{"compound": "W₅TiN₆", "space_group": "P6̄m2", "method": "PBEsol", "density [g/cm^3]": 14.62, "average distance from each atom to its closest neighbor [Å]": 2.158, "cell parameter a [Å]": 2.845, "unit-cell edge length c [Å]": 17.03, "mean distance between the titanium site and the 6 closest atoms [Å]": 2.166}
{"compound": "Au₃Zn₂", "space_group": "I4/mmm", "method": "r2SCAN", "density [g/cm^3]": 14.97, "average distance from each atom to its closest neighbor [Å]": 2.699, "cell parameter a [Å]": 3.034, "unit-cell edge length c [Å]": 17.39, "mean distance between the zinc site and the 12 closest atoms [Å]": 2.820}
{"compound": "Nb3V3C2N4", "space_group": "P3m1", "method": "r2SCAN", "density [g/cm^3]": 7.140, "average distance from each atom to its closest neighbor [Å]": 2.102, "cell parameter a [Å]": 3.047, "unit-cell edge length c [Å]": 14.80, "mean distance between the niobium site and the 6 closest atoms [Å]": 2.196}
{"compound": "CuAg2Al", "space_group": "I4/mmm", "method": "r2SCAN", "density [g/cm^3]": 8.404, "average distance from each atom to its closest neighbor [Å]": 2.766, "cell parameter a [Å]": 3.956, "unit-cell edge length c [Å]": 7.734, "mean distance between the aluminum site and the 12 closest atoms [Å]": 2.776}
{"compound": "MgAg₂In", "space_group": "Fm3̄m", "method": "r2SCAN", "density [g/cm^3]": 7.869, "average distance from each atom to its closest neighbor [Å]": 2.897, "cell parameter a [Å]": 6.691, "mean distance between the magnesium site and the 8 closest atoms [Å]": 2.897}
{"compound": "Hf₂TaWSi₂", "space_group": "P4̄m2", "method": "r2SCAN", "density [g/cm^3]": 12.51, "average distance from each atom to its closest neighbor [Å]": 2.695, "average distance from Ta to its 8 nearest neighbors [Å]": 2.673, "average distance from W to its 8 nearest neighbors [Å]": 2.673}
{"compound": "Pb8Si7C", "space_group": "R3m", "method": "r2SCAN", "density [g/cm^3]": 6.808, "average distance from each atom to its closest neighbor [Å]": 2.545, "cell parameter a [Å]": 4.274, "unit-cell edge length c [Å]": 86.33, "d_avg (Pb site to first-shell neighbours) [Å]": 2.718}
{"compound": "Lu2Si2S7", "space_group": "C2/m", "method": "r2SCAN", "density [g/cm^3]": 4.030, "average distance from each atom to its closest neighbor [Å]": 2.212, "cell parameter a [Å]": 8.544, "lattice parameter b [Å]": 10.67, "unit-cell edge length c [Å]": 5.832, "angle β between the conventional lattice vectors a and c [deg]": 102.3}
{"compound": "Ta₅Co", "space_group": "C2/m", "method": "r2SCAN", "density [g/cm^3]": 15.97, "average distance from each atom to its closest neighbor [Å]": 2.746, "cell parameter a [Å]": 10.18, "lattice parameter b [Å]": 3.276, "unit-cell edge length c [Å]": 6.335, "angle β between the conventional lattice vectors a and c [deg]": 108.6}
{"compound": "Co₂ZnPb", "space_group": "Immm", "method": "r2SCAN", "density [g/cm^3]": 11.49, "average distance from each atom to its closest neighbor [Å]": 2.635, "average distance from Pb to its 8 nearest neighbors [Å]": 2.636}
{"compound": "BaSiF₆ (barium fluosilicate)", "space_group": "R3̄", "method": "r2SCAN", "density [g/cm^3]": 4.288, "average distance from each atom to its closest neighbor [Å]": 1.825, "cell parameter a [Å]": 5.153, "unit-cell edge length c [Å]": 14.12, "mean distance between the barium site and the 6 closest atoms [Å]": 2.765, "experiment": "BaSiF6 (R-3m): density = 4.3 g/cm³"}
{"compound": "CsRbLiAlH6", "space_group": "P3m1", "method": "r2SCAN", "density [g/cm^3]": 2.768, "average distance from each atom to its closest neighbor [Å]": 2.038, "cell parameter a [Å]": 6.039, "unit-cell edge length c [Å]": 4.907, "average distance from Rb to its 18 nearest neighbors [Å]": 3.320, "average distance from Cs to its 18 nearest neighbors [Å]": 3.322}
{"compound": "SrCuZnGa₂", "space_group": "I4̄m2", "method": "r2SCAN", "density [g/cm^3]": 6.059, "average distance from each atom to its closest neighbor [Å]": 2.681, "cell parameter a [Å]": 4.335, "unit-cell edge length c [Å]": 10.38, "mean distance between the copper site and the 4 closest atoms [Å]": 2.517}
{"compound": "Na2SrGeI6", "space_group": "R3", "method": "r2SCAN", "density [g/cm^3]": 4.057, "average distance from each atom to its closest neighbor [Å]": 3.084, "cell parameter a [Å]": 7.952, "unit-cell edge length c [Å]": 21.70, "mean distance between the germanium site and the 6 closest atoms [Å]": 3.038}
{"compound": "Ba₄MgCdBi₄", "space_group": "Cm", "method": "r2SCAN", "density [g/cm^3]": 6.243, "average distance from each atom to its closest neighbor [Å]": 3.213, "cell parameter a [Å]": 18.75, "lattice parameter b [Å]": 5.020, "unit-cell edge length c [Å]": 8.599, "angle β between the conventional lattice vectors a and c [deg]": 90.06}
{"compound": "SnPtTe₄", "space_group": "Imma", "method": "r2SCAN", "density [g/cm^3]": 7.153, "average distance from each atom to its closest neighbor [Å]": 2.747, "cell parameter a [Å]": 8.063, "lattice parameter b [Å]": 8.304, "unit-cell edge length c [Å]": 11.43, "mean distance between the tellurium site and the 3 closest atoms [Å]": 2.825}
{"compound": "ZrVN", "space_group": "P3m1", "method": "r2SCAN", "density [g/cm^3]": 6.503, "average distance from each atom to its closest neighbor [Å]": 2.117, "cell parameter a [Å]": 3.076, "unit-cell edge length c [Å]": 4.866, "mean distance between the zirconium site and the 3 closest atoms [Å]": 2.246}
{"compound": "GaGeSi₆", "space_group": "R3", "method": "PBEsol", "density [g/cm^3]": 3.488, "average distance from each atom to its closest neighbor [Å]": 2.368, "cell parameter a [Å]": 9.588, "unit-cell edge length c [Å]": 5.577, "mean distance between the gallium site and the 5 closest atoms [Å]": 2.570}
{"compound": "Li₂Zn₂PSb", "space_group": "R3m", "method": "PBEsol", "density [g/cm^3]": 4.581, "average distance from each atom to its closest neighbor [Å]": 2.511, "cell parameter a [Å]": 4.241, "unit-cell edge length c [Å]": 20.76, "mean distance between the zinc site and the 10 closest atoms [Å]": 2.841}
{"compound": "BaNiBr₆", "space_group": "R3̄m", "method": "r2SCAN", "density [g/cm^3]": 4.774, "average distance from each atom to its closest neighbor [Å]": 2.524, "cell parameter a [Å]": 10.02, "unit-cell edge length c [Å]": 8.115, "mean distance between the barium site and the 14 closest atoms [Å]": 3.635}
{"compound": "BaSr₂In₄O₉", "space_group": "R32", "method": "r2SCAN", "density [g/cm^3]": 6.368, "average distance from each atom to its closest neighbor [Å]": 2.228, "cell parameter a [Å]": 5.826, "unit-cell edge length c [Å]": 24.37, "average distance from Sr to its 3 nearest neighbors [Å]": 2.560}
{"compound": "CaCuGa₆", "space_group": "P4/mmm", "method": "PBEsol", "density [g/cm^3]": 5.999, "average distance from each atom to its closest neighbor [Å]": 2.583, "cell parameter a [Å]": 4.310, "mean distance between the copper site and the 8 closest atoms [Å]": 2.519}
{"compound": "TlAsS₂", "space_group": "R3m", "method": "HSE06", "density [g/cm^3]": 6.106, "average distance from each atom to its closest neighbor [Å]": 2.669, "cell parameter a [Å]": 3.741, "unit-cell edge length c [Å]": 23.11, "mean distance between the sulfur site and the 3 closest atoms [Å]": 2.584, "experiment": "TlAsS2 (lorandite, P21/c): density = 5.53 g/cm³ (calculated from cell, X-ray)"}
{"compound": "LiMgHgP", "space_group": "F4̄3m", "method": "HSE06", "density [g/cm^3]": 5.994, "average distance from each atom to its closest neighbor [Å]": 2.870, "cell parameter a [Å]": 6.628, "mean distance between the phosphorus site and the 8 closest atoms [Å]": 2.870}
{"compound": "ScTi2B6", "space_group": "P6/mmm", "method": "r2SCAN", "density [g/cm^3]": 4.221, "average distance from each atom to its closest neighbor [Å]": 1.964, "cell parameter a [Å]": 5.303, "unit-cell edge length c [Å]": 3.321, "mean distance between the titanium site and the 12 closest atoms [Å]": 2.419}
{"compound": "Ra2YMoO6", "space_group": "Fm-3m", "system": "-1.5% biaxial strain in the (001) plane", "method": "r2SCAN", "density [g/cm^3]": 8.168, "average distance from each atom to its closest neighbor [Å]": 2.189, "minimum first-shell distance around Ra [Å]": 2.955, "largest Ra–ligand distance in the first coordination shell [Å]": 2.991, "strain perpendicular to the (001) plane [%]": 0.919}
{"compound": "ScAu₂Sn", "space_group": "P4/mmm", "method": "r2SCAN", "density [g/cm^3]": 11.83, "average distance from each atom to its closest neighbor [Å]": 2.997, "cell parameter a [Å]": 4.364, "unit-cell edge length c [Å]": 4.110, "mean distance between the gold site and the 12 closest atoms [Å]": 3.027}
{"compound": "InAl₄N₂As₃", "space_group": "R3m", "method": "r2SCAN", "density [g/cm^3]": 4.283, "average distance from each atom to its closest neighbor [Å]": 2.206, "cell parameter a [Å]": 3.693, "d_avg (Al site to first-shell neighbours) [Å]": 2.293}
{"compound": "BeSe", "space_group": "P42/mnm", "method": "r2SCAN", "density [g/cm^3]": 4.058, "average distance from each atom to its closest neighbor [Å]": 2.213, "cell parameter a [Å]": 6.268, "unit-cell edge length c [Å]": 3.666, "mean distance between the selenium site and the 4 closest atoms [Å]": 2.237, "experiment": "BeSe (sphalerite, F-43m): density = 4.315 g/cm³"}
{"compound": "Ti₃Rh₂CoAl₃", "space_group": "P6̄2m", "method": "r2SCAN", "density [g/cm^3]": 6.200, "average distance from each atom to its closest neighbor [Å]": 2.550, "cell parameter a [Å]": 7.102, "unit-cell edge length c [Å]": 3.000, "mean distance between the rhodium site and the 11 closest atoms [Å]": 2.718}
{"compound": "MnAu", "space_group": "P4/mmm", "method": "r2SCAN", "density [g/cm^3]": 12.71, "average distance from each atom to its closest neighbor [Å]": 2.776, "cell parameter a [Å]": 3.202, "unit-cell edge length c [Å]": 3.211, "mean distance between the gold site and the 12 closest atoms [Å]": 2.918, "experiment": "a = 3.287, c = 3.126 Å (tetragonal)"}
{"compound": "KAgZnSeS", "space_group": "P1̄", "method": "r2SCAN", "density [g/cm^3]": 4.181, "average distance from each atom to its closest neighbor [Å]": 2.570, "cell parameter a [Å]": 5.815, "lattice parameter b [Å]": 6.565, "unit-cell edge length c [Å]": 7.401, "mean distance between the zinc site and the 4 closest atoms [Å]": 2.436}